Computed values

Task: estimate the LAK + Boltzmann transport with a constant mean free path result for Zr2Cu (C2/m) (r2SCAN structure, axes b < c < a) (remark: not checked against measurements).
Answer: [ρ(B) − ρ(0)]/ρ(0) (orbital, B ⊥ J, mean of three axes, Bλ = 100 T nm) 1.9 %, [ρ(B) − ρ(0)]/ρ(0) (orbital, B ⊥ J, mean of three axes, Bλ = 1000 T nm) 50 %, three-axis-averaged longitudinal orbital magnetoresistance at Bλ = 100 T·nm 1.2 % and three-axis-averaged longitudinal orbital magnetoresistance at Bλ = 1000 T·nm 26 %

Q: What does LAK + Boltzmann transport with a constant mean free path give for Lu3Ge4 (Cmcm, no. 63) (r²SCAN geometry, a < b < c setting) (remark: not checked against measurements)?
A: The [ρ(B) − ρ(0)]/ρ(0) (orbital, B ⊥ J, mean of three axes, Bλ = 100 T nm) is 1.9 %, the [ρ(B) − ρ(0)]/ρ(0) (orbital, B ⊥ J, mean of three axes, Bλ = 1000 T nm) is 42 %, the three-axis-averaged longitudinal orbital magnetoresistance at Bλ = 100 T·nm is 0.79 % and the three-axis-averaged longitudinal orbital magnetoresistance at Bλ = 1000 T·nm is 12 %.

Task: estimate the HSE06 + Boltzmann transport with a constant mean free path result for Mo2TaB2 (P4/mbm, no. 127) (at the r2SCAN equilibrium geometry) (remark: not checked against measurements).
Answer: [ρ(B) − ρ(0)]/ρ(0) (orbital, B ⊥ J, mean of three axes, Bλ = 100 T nm) 1.4 %, [ρ(B) − ρ(0)]/ρ(0) (orbital, B ⊥ J, mean of three axes, Bλ = 1000 T nm) 28 %, three-axis-averaged longitudinal orbital magnetoresistance at Bλ = 100 T·nm 0.61 % and three-axis-averaged longitudinal orbital magnetoresistance at Bλ = 1000 T·nm 12 %

Task: estimate the HSE06 + Boltzmann transport with a constant mean free path result for ZrPtSi (Pnma) (r2SCAN structure, axes b < a < c) (remark: not checked against measurements; its Fermi surface is small, so slight doping could change this greatly).
Answer: [ρ(B) − ρ(0)]/ρ(0) (orbital, B ⊥ J, mean of three axes, Bλ = 100 T nm) 4.6 %, [ρ(B) − ρ(0)]/ρ(0) (orbital, B ⊥ J, mean of three axes, Bλ = 1000 T nm) 160 %, three-axis-averaged longitudinal orbital magnetoresistance at Bλ = 100 T·nm 1.1 % and three-axis-averaged longitudinal orbital magnetoresistance at Bλ = 1000 T·nm 16 %

Task: estimate the r²SCAN + spin-orbit coupling + Boltzmann transport with a constant mean free path result for Rh2SrGe2 (I4/mmm, no. 139) (at the r2SCAN equilibrium geometry) (remark: not checked against measurements).
Answer: [ρ(B) − ρ(0)]/ρ(0) (orbital, B ⊥ J, mean of three axes, Bλ = 100 T nm) 0.59 %, [ρ(B) − ρ(0)]/ρ(0) (orbital, B ⊥ J, mean of three axes, Bλ = 1000 T nm) 18 %, three-axis-averaged longitudinal orbital magnetoresistance at Bλ = 100 T·nm 0.11 % and three-axis-averaged longitudinal orbital magnetoresistance at Bλ = 1000 T·nm 3.7 %

Task: estimate the r²SCAN + spin-orbit coupling + Boltzmann transport with a constant mean free path result for Zr5Sn3S (P63/mcm) (r2SCAN structure) (remark: not checked against measurements).
Answer: [ρ(B) − ρ(0)]/ρ(0) (orbital, B ⊥ J, mean of three axes, Bλ = 100 T nm) 2.1 %, [ρ(B) − ρ(0)]/ρ(0) (orbital, B ⊥ J, mean of three axes, Bλ = 1000 T nm) 52 %, three-axis-averaged longitudinal orbital magnetoresistance at Bλ = 100 T·nm 1.0 % and three-axis-averaged longitudinal orbital magnetoresistance at Bλ = 1000 T·nm 21 %

Q: What does r²SCAN + Boltzmann transport with a constant mean free path give for RuTiSi (Pnma, no. 62) (r²SCAN meta-GGA geometry, axes labelled c, a, b from longest to shortest) (remark: not checked against measurements)?
A: The [ρ(B) − ρ(0)]/ρ(0) (orbital, B ⊥ J, mean of three axes, Bλ = 100 T nm) is 1.6 %, the [ρ(B) − ρ(0)]/ρ(0) (orbital, B ⊥ J, mean of three axes, Bλ = 1000 T nm) is 58 %, the three-axis-averaged longitudinal orbital magnetoresistance at Bλ = 100 T·nm is 0.43 % and the three-axis-averaged longitudinal orbital magnetoresistance at Bλ = 1000 T·nm is 7.3 %.

Q: What does PBEsol + Boltzmann transport with a constant mean free path give for L12 Ir3Sc (at the r2SCAN equilibrium geometry) (remark: not checked against measurements)?
A: The [ρ(B) − ρ(0)]/ρ(0) (orbital, B ⊥ J, mean of three axes, Bλ = 100 T nm) is 1.1 %, the [ρ(B) − ρ(0)]/ρ(0) (orbital, B ⊥ J, mean of three axes, Bλ = 1000 T nm) is 33 %, the three-axis-averaged longitudinal orbital magnetoresistance at Bλ = 100 T·nm is 0.57 % and the three-axis-averaged longitudinal orbital magnetoresistance at Bλ = 1000 T·nm is 11 %.

Task: estimate the r²SCAN + spin-orbit coupling + Boltzmann transport with a constant mean free path result for AuSrSi3 (I4mm, no. 107) (at the r2SCAN equilibrium geometry) (remark: not checked against measurements).
Answer: [ρ(B) − ρ(0)]/ρ(0) (orbital, B ⊥ J, mean of three axes, Bλ = 100 T nm) 1.2 %, [ρ(B) − ρ(0)]/ρ(0) (orbital, B ⊥ J, mean of three axes, Bλ = 1000 T nm) 18 %, three-axis-averaged longitudinal orbital magnetoresistance at Bλ = 100 T·nm 0.46 % and three-axis-averaged longitudinal orbital magnetoresistance at Bλ = 1000 T·nm 4.4 %

Task: estimate the PBEsol + Boltzmann transport with a constant mean free path result for GaCu2Ca2 (Immm, no. 71) (r²SCAN geometry, a < b < c setting) (remark: not checked against measurements).
Answer: [ρ(B) − ρ(0)]/ρ(0) (orbital, B ⊥ J, mean of three axes, Bλ = 100 T nm) 1.8 %, [ρ(B) − ρ(0)]/ρ(0) (orbital, B ⊥ J, mean of three axes, Bλ = 1000 T nm) 50 %, three-axis-averaged longitudinal orbital magnetoresistance at Bλ = 100 T·nm 0.93 % and three-axis-averaged longitudinal orbital magnetoresistance at Bλ = 1000 T·nm 19 %

Task: estimate the r²SCAN + spin-orbit coupling + Boltzmann transport with a constant mean free path result for CuNbTe2 (P21/m) (r2SCAN structure, axes b < a < c) (remark: not checked against measurements).
Answer: [ρ(B) − ρ(0)]/ρ(0) (orbital, B ⊥ J, mean of three axes, Bλ = 100 T nm) 1.4 %, [ρ(B) − ρ(0)]/ρ(0) (orbital, B ⊥ J, mean of three axes, Bλ = 1000 T nm) 56 %, three-axis-averaged longitudinal orbital magnetoresistance at Bλ = 100 T·nm 0.66 % and three-axis-averaged longitudinal orbital magnetoresistance at Bλ = 1000 T·nm 22 %

Task: estimate the r²SCAN + spin-orbit coupling + Boltzmann transport with a constant mean free path result for Ni2Lu3Ge3 (Cmcm, no. 63) (r²SCAN geometry, a < b < c setting) (remark: not checked against measurements).
Answer: [ρ(B) − ρ(0)]/ρ(0) (orbital, B ⊥ J, mean of three axes, Bλ = 100 T nm) 2.6 %, [ρ(B) − ρ(0)]/ρ(0) (orbital, B ⊥ J, mean of three axes, Bλ = 1000 T nm) 78 %, three-axis-averaged longitudinal orbital magnetoresistance at Bλ = 100 T·nm 0.32 % and three-axis-averaged longitudinal orbital magnetoresistance at Bλ = 1000 T·nm 6.2 %

Task: estimate the HSE06 + Boltzmann transport with a constant mean free path result for NiWP (P-62m, no. 189) (at the r2SCAN equilibrium geometry) (remark: not checked against measurements).
Answer: [ρ(B) − ρ(0)]/ρ(0) (orbital, B ⊥ J, mean of three axes, Bλ = 100 T nm) 0.79 %, [ρ(B) − ρ(0)]/ρ(0) (orbital, B ⊥ J, mean of three axes, Bλ = 1000 T nm) 27 %, three-axis-averaged longitudinal orbital magnetoresistance at Bλ = 100 T·nm 0.29 % and three-axis-averaged longitudinal orbital magnetoresistance at Bλ = 1000 T·nm 8.0 %

Task: estimate the PBEsol + Boltzmann transport with a constant mean free path result for Ru4LaB4 (P4_2/n, no. 86) (at the r2SCAN equilibrium geometry) (remark: not checked against measurements).
Answer: [ρ(B) − ρ(0)]/ρ(0) (orbital, B ⊥ J, mean of three axes, Bλ = 100 T nm) 2.5 %, [ρ(B) − ρ(0)]/ρ(0) (orbital, B ⊥ J, mean of three axes, Bλ = 1000 T nm) 52 %, three-axis-averaged longitudinal orbital magnetoresistance at Bλ = 100 T·nm 1.1 % and three-axis-averaged longitudinal orbital magnetoresistance at Bλ = 1000 T·nm 17 %

Task: estimate the r²SCAN + spin-orbit coupling + Boltzmann transport with a constant mean free path result for In4Ni2Lu5 (Pbam, no. 55) (structure optimized with r2SCAN, axes chosen so that b > a > c) (remark: not checked against measurements).
Answer: [ρ(B) − ρ(0)]/ρ(0) (orbital, B ⊥ J, mean of three axes, Bλ = 100 T nm) 3.6 %, [ρ(B) − ρ(0)]/ρ(0) (orbital, B ⊥ J, mean of three axes, Bλ = 1000 T nm) 74 %, three-axis-averaged longitudinal orbital magnetoresistance at Bλ = 100 T·nm 0.91 % and three-axis-averaged longitudinal orbital magnetoresistance at Bλ = 1000 T·nm 11 %

Q: What does LAK + Boltzmann transport with a constant mean free path give for Pb5Sc6 (Ibam, no. 72) (structure optimized with r2SCAN, axes chosen so that b > a > c) (remark: not checked against measurements)?
A: The [ρ(B) − ρ(0)]/ρ(0) (orbital, B ⊥ J, mean of three axes, Bλ = 100 T nm) is 4.7 %, the [ρ(B) − ρ(0)]/ρ(0) (orbital, B ⊥ J, mean of three axes, Bλ = 1000 T nm) is 99 %, the three-axis-averaged longitudinal orbital magnetoresistance at Bλ = 100 T·nm is 2.1 % and the three-axis-averaged longitudinal orbital magnetoresistance at Bλ = 1000 T·nm is 26 %.

Task: estimate the LAK + Boltzmann transport with a constant mean free path result for Li2CdPb (Fm-3m) (r2SCAN structure) (remark: not checked against measurements).
Answer: [ρ(B) − ρ(0)]/ρ(0) (orbital, B ⊥ J, mean of three axes, Bλ = 100 T nm) 1.4 %, [ρ(B) − ρ(0)]/ρ(0) (orbital, B ⊥ J, mean of three axes, Bλ = 1000 T nm) 40 %, three-axis-averaged longitudinal orbital magnetoresistance at Bλ = 100 T·nm 1.0 % and three-axis-averaged longitudinal orbital magnetoresistance at Bλ = 1000 T·nm 19 %

Task: estimate the LAK + Boltzmann transport with a constant mean free path result for IrNb (Pmma, no. 51) (structure optimized with r2SCAN, axes chosen so that a > c > b) (remark: not checked against measurements).
Answer: [ρ(B) − ρ(0)]/ρ(0) (orbital, B ⊥ J, mean of three axes, Bλ = 100 T nm) 2.3 %, [ρ(B) − ρ(0)]/ρ(0) (orbital, B ⊥ J, mean of three axes, Bλ = 1000 T nm) 42 %, three-axis-averaged longitudinal orbital magnetoresistance at Bλ = 100 T·nm 0.62 % and three-axis-averaged longitudinal orbital magnetoresistance at Bλ = 1000 T·nm 9.3 %

Q: What does HSE06 + Boltzmann transport with a constant mean free path give for Ga4Cr (Im-3m, no. 229) (at the r2SCAN equilibrium geometry) (remark: not checked against measurements; its Fermi surface is small, so slight doping could change this greatly)?
A: The [ρ(B) − ρ(0)]/ρ(0) (orbital, B ⊥ J, mean of three axes, Bλ = 100 T nm) is 4.4 %, the [ρ(B) − ρ(0)]/ρ(0) (orbital, B ⊥ J, mean of three axes, Bλ = 1000 T nm) is 190 %, the three-axis-averaged longitudinal orbital magnetoresistance at Bλ = 100 T·nm is 1.2 % and the three-axis-averaged longitudinal orbital magnetoresistance at Bλ = 1000 T·nm is 12 %.

Task: estimate the r²SCAN + spin-orbit coupling + Boltzmann transport with a constant mean free path result for InHfCu2 (Fm-3m, no. 225) (at the r2SCAN equilibrium geometry) (remark: not checked against measurements).
Answer: [ρ(B) − ρ(0)]/ρ(0) (orbital, B ⊥ J, mean of three axes, Bλ = 100 T nm) 0.22 %, [ρ(B) − ρ(0)]/ρ(0) (orbital, B ⊥ J, mean of three axes, Bλ = 1000 T nm) 11 %, three-axis-averaged longitudinal orbital magnetoresistance at Bλ = 100 T·nm 0.28 % and three-axis-averaged longitudinal orbital magnetoresistance at Bλ = 1000 T·nm 13 %

Task: estimate the PBEsol + Boltzmann transport with a constant mean free path result for Ga2Li3 (R-3m, no. 166) (at the r2SCAN equilibrium geometry) (remark: not checked against measurements).
Answer: [ρ(B) − ρ(0)]/ρ(0) (orbital, B ⊥ J, mean of three axes, Bλ = 100 T nm) 0.86 %, [ρ(B) − ρ(0)]/ρ(0) (orbital, B ⊥ J, mean of three axes, Bλ = 1000 T nm) 19 %, three-axis-averaged longitudinal orbital magnetoresistance at Bλ = 100 T·nm 0.34 % and three-axis-averaged longitudinal orbital magnetoresistance at Bλ = 1000 T·nm 13 %

Q: What does r²SCAN + Boltzmann transport with a constant mean free path give for In2PtLi (Fm-3m, no. 225) (at the r2SCAN equilibrium geometry) (remark: not checked against measurements)?
A: The [ρ(B) − ρ(0)]/ρ(0) (orbital, B ⊥ J, mean of three axes, Bλ = 100 T nm) is 1.0 %, the [ρ(B) − ρ(0)]/ρ(0) (orbital, B ⊥ J, mean of three axes, Bλ = 1000 T nm) is 25 %, the three-axis-averaged longitudinal orbital magnetoresistance at Bλ = 100 T·nm is 0.86 % and the three-axis-averaged longitudinal orbital magnetoresistance at Bλ = 1000 T·nm is 20 %.

Q: What does r²SCAN + spin-orbit coupling + Boltzmann transport with a constant mean free path give for AlZr2 (I4/mcm, no. 140) (at the r2SCAN equilibrium geometry) (remark: not checked against measurements)?
A: The [ρ(B) − ρ(0)]/ρ(0) (orbital, B ⊥ J, mean of three axes, Bλ = 100 T nm) is 2.9 %, the [ρ(B) − ρ(0)]/ρ(0) (orbital, B ⊥ J, mean of three axes, Bλ = 1000 T nm) is 61 %, the three-axis-averaged longitudinal orbital magnetoresistance at Bλ = 100 T·nm is 1.4 % and the three-axis-averaged longitudinal orbital magnetoresistance at Bλ = 1000 T·nm is 20 %.

Task: estimate the PBEsol + Boltzmann transport with a constant mean free path result for Al4La (I4/mmm, no. 139) (at the r2SCAN equilibrium geometry) (remark: not checked against measurements).
Answer: [ρ(B) − ρ(0)]/ρ(0) (orbital, B ⊥ J, mean of three axes, Bλ = 100 T nm) 1.6 %, [ρ(B) − ρ(0)]/ρ(0) (orbital, B ⊥ J, mean of three axes, Bλ = 1000 T nm) 35 %, three-axis-averaged longitudinal orbital magnetoresistance at Bλ = 100 T·nm 0.67 % and three-axis-averaged longitudinal orbital magnetoresistance at Bλ = 1000 T·nm 14 %